According to a search for surface states (r2SCAN), Al2As2Ca3P2 [C2/c, No. 15] has a computed part of the gap that surface states fill of 0.00 eV, a computed reach of filled surface states into the gap of 0.00 eV and a computed reach of empty surface states into the gap of 0.00 eV.
At the a search for surface states (r2SCAN+rVV10) level, AgCuMgSiTe4 [Pc, No. 7] shows a computed part of the gap that surface states fill of 0.08 eV, a computed reach of filled surface states into the gap of 0.08 eV and a computed reach of empty surface states into the gap of 0.00 eV.
According to a search for surface states (r2SCAN), the gallium aluminum oxide GaAl3O6 [P-1, No. 2] has a computed part of the gap that surface states fill of 0.23 eV, a computed reach of filled surface states into the gap of 0.00 eV and a computed reach of empty surface states into the gap of 0.23 eV.
At the a search for surface states (r2SCAN) level, Al4Ge3O12 [P2_12_12, No. 18] (face: (0 0 1)) shows a computed part of the gap that surface states fill of 0.20 eV, a computed reach of filled surface states into the gap of 0.00 eV and a computed reach of empty surface states into the gap of 0.20 eV.
At the a search for surface states (r2SCAN+rVV10) level, the silver beryllium aluminum telluride AgBeAlTe3 [P2_1, No. 4] shows a computed part of the gap that surface states fill of 0.05 eV, a computed reach of filled surface states into the gap of 0.00 eV and a computed reach of empty surface states into the gap of 0.05 eV.
According to a search for surface states (r2SCAN), O5SSn [C2/c, No. 15] has a computed part of the gap that surface states fill of 0.58 eV, a computed reach of filled surface states into the gap of 0.58 eV and a computed reach of empty surface states into the gap of 0.00 eV.
According to a search for surface states (r2SCAN+rVV10), the mercury cadmium aluminum telluride HgCdAl4Te8 [C2, No. 5] (face: (2 0 -1)) has a computed part of the gap that surface states fill of 0.02 eV, a computed reach of filled surface states into the gap of 0.02 eV and a computed reach of empty surface states into the gap of 0.00 eV.
At the a search for surface states (r2SCAN) level, distrontium ruthenate [Pbam, No. 55] (face: (2 0 1)) shows a computed part of the gap that surface states fill of 0.04 eV, a computed reach of filled surface states into the gap of 0.01 eV and a computed reach of empty surface states into the gap of 0.03 eV.
According to a search for surface states (r2SCAN+rVV10), magnesium germanium nitride [I-42d, No. 122] (remark: may differ on a face or cut of like energy) has a computed part of the gap that surface states fill of 0.75 eV, a computed reach of filled surface states into the gap of 0.38 eV and a computed reach of empty surface states into the gap of 0.37 eV.
At the a search for surface states (r2SCAN) level, Be2SSe3Zn2 [Pmn2_1, No. 31] (remark: may differ on a face or cut of like energy) shows a computed part of the gap that surface states fill of 0.00 eV, a computed reach of filled surface states into the gap of 0.00 eV and a computed reach of empty surface states into the gap of 0.00 eV.
At the a search for surface states (r2SCAN+rVV10) level, AgAlBeMgTe4 [Pc, No. 7] shows a computed part of the gap that surface states fill of 0.04 eV and a computed reach of empty surface states into the gap of 0.04 eV.
At the a search for surface states (r2SCAN) level, AgAl2GaP2S2 [Pmc2_1, No. 26] shows a computed part of the gap that surface states fill of 0.04 eV, a computed reach of filled surface states into the gap of 0.04 eV and a computed reach of empty surface states into the gap of 0.00 eV.
At the a search for surface states (r2SCAN) level, BeO9Si4 [Ccc2, No. 37] shows a computed part of the gap that surface states fill of 0.09 eV, a computed reach of filled surface states into the gap of 0.00 eV and a computed reach of empty surface states into the gap of 0.09 eV.
According to a search for surface states (r2SCAN), O9Si3Y2 [P6_3/mcm, No. 193] (remark: may differ on a face or cut of like energy) has a computed part of the gap that surface states fill of 0.64 eV, a computed reach of filled surface states into the gap of 0.64 eV and a computed reach of empty surface states into the gap of 0.00 eV.
According to a search for surface states (r2SCAN), CrVO4-type indium phosphate has a computed part of the gap that surface states fill of 0.18 eV, a computed reach of filled surface states into the gap of 0.17 eV and a computed reach of empty surface states into the gap of 0.02 eV.
At the a search for surface states (r2SCAN) level, strontium metaborate [P2_1/c, No. 14] (remark: may differ on a face or cut of like energy) shows a computed part of the gap that surface states fill of 1.34 eV, a computed reach of filled surface states into the gap of 0.05 eV and a computed reach of empty surface states into the gap of 1.30 eV.
According to a search for surface states (r2SCAN), As3FO12Sr5 apatite has a computed part of the gap that surface states fill of 0.18 eV, a computed reach of filled surface states into the gap of 0.18 eV and a computed reach of empty surface states into the gap of 0.00 eV.
According to a search for surface states (r2SCAN+rVV10), the barium cadmium telluride BaCdTe2 [I4/mcm, No. 140] (remark: may differ on a face or cut of like energy) has a computed part of the gap that surface states fill of 0.00 eV, a computed reach of filled surface states into the gap of 0.00 eV and a computed reach of empty surface states into the gap of 0.00 eV.
According to a search for surface states (r2SCAN), BeN4Si2Zn [Pmc2_1, No. 26] has a computed part of the gap that surface states fill of 0.30 eV, a computed reach of filled surface states into the gap of 0.18 eV and a computed reach of empty surface states into the gap of 0.12 eV.
At the a search for surface states (r2SCAN) level, stillwellite-type AsBBaO5 shows a computed part of the gap that surface states fill of 0.26 eV, a computed reach of filled surface states into the gap of 0.26 eV and a computed reach of empty surface states into the gap of 0.00 eV.
At the a search for surface states (r2SCAN+rVV10) level, Ag2BeSe4Si [Pc, No. 7] shows a computed part of the gap that surface states fill of 0.00 eV, a computed reach of filled surface states into the gap of 0.00 eV and a computed reach of empty surface states into the gap of 0.00 eV.
At the a search for surface states (r2SCAN) level, Mg2Al2GeTe3 [P21] (remark: may differ on a face or cut of like energy) shows a computed part of the gap that surface states fill of 0.00 eV, a computed reach of filled surface states into the gap of 0.00 eV and a computed reach of empty surface states into the gap of 0.00 eV.
According to a search for surface states (r2SCAN+rVV10), Ag2BeSiSe2S2 [Pc] has a computed part of the gap that surface states fill of 0.07 eV, a computed reach of filled surface states into the gap of 0.07 eV and a computed reach of empty surface states into the gap of 0.00 eV.
According to a search for surface states (r2SCAN), BaGeO5Si [P2_12_12_1, No. 19] has a computed part of the gap that surface states fill of 0.06 eV, a computed reach of filled surface states into the gap of 0.03 eV and a computed reach of empty surface states into the gap of 0.03 eV.
At the a search for surface states (r2SCAN) level, AlH4O8PSr2 [I-4, No. 82] shows a computed part of the gap that surface states fill of 0.88 eV, a computed reach of filled surface states into the gap of 0.59 eV and a computed reach of empty surface states into the gap of 0.29 eV.
According to a search for surface states (r2SCAN), indium disilicate [P2_1/c, No. 14] has a computed part of the gap that surface states fill of 0.59 eV, a computed reach of filled surface states into the gap of 0.29 eV and a computed reach of empty surface states into the gap of 0.30 eV.
According to a search for surface states (r2SCAN+rVV10), AlMg5SbTe7Zn2 [Pmm2, No. 25] has a computed part of the gap that surface states fill of 0.09 eV, a computed reach of filled surface states into the gap of 0.02 eV and a computed reach of empty surface states into the gap of 0.07 eV.
According to a search for surface states (r2SCAN), Cu2MgBeAl2Te4Se2 [P2] (remark: may differ on a face or cut of like energy) has a computed part of the gap that surface states fill of 0.07 eV, a computed reach of filled surface states into the gap of 0.00 eV and a computed reach of empty surface states into the gap of 0.07 eV.
At the a search for surface states (r2SCAN) level, Mg4InPTe4 [Cmc21] (face: (1 1 0)) shows a computed part of the gap that surface states fill of 0.00 eV, a computed reach of filled surface states into the gap of 0.00 eV and a computed reach of empty surface states into the gap of 0.00 eV.
According to a search for surface states (r2SCAN), MgO [Fm-3m] has a computed part of the gap that surface states fill of 1.35 eV, a computed reach of filled surface states into the gap of 0.00 eV and a computed reach of empty surface states into the gap of 1.35 eV.